Formula	Symmetry	Theory	Remark	Enthalpy of formation [eV/atom]	lab value
Co3 Ge2 Si1 Ti3	P-62m, No. 189	DFT (PBEsol)	-	-0.75	-
B3 Ba1 Cr1 O7	Cmme, No. 67	PBE+U	-	-2.89	-
MgCd2HgSe4	Cm	DFT-LDA	doubtful: it includes the strain energy of another functional's geometry	-0.61	-
CuPbP2	I-42d	DFT (PBEsol)	doubtful: it includes the strain energy of another functional's geometry	0.16	-
CeN	Fm-3m	DFT (r2SCAN)	-	-1.73	formation enthalpy = -1.7 eV/atom (298 K)
Br1 Lu1 S1	Pmmn, No. 59	rVV10	-	-2.15	-
Cu1 Zr1	P-6m2, No. 187	DFT-LDA	-	0.20	-
Ge1 O2	P4_12_12, No. 92	DFT-LDA	-	-1.92	Ge1 O2 (phase not stated): formation enthalpy = -551 kJ/mol (298 K)
trigonal kalsilite (KAlSiO4)	-	DFT (PBEsol)	-	-2.86	K2Al2Si2O8 (phase not stated): formation enthalpy = -1013.4 kcal/mol (298 K)
BaCd2Sb2	P-3m1	RPBE+D3	doubtful: it includes the strain energy of another functional's geometry	-0.53	-
Al3 As2 P1	Imm2, No. 44	LAK	doubtful: it includes the strain energy of another functional's geometry	-0.64	-
Hf2 N2 Zr1	R3m, No. 160	DFT (PBE)	-	-1.45	-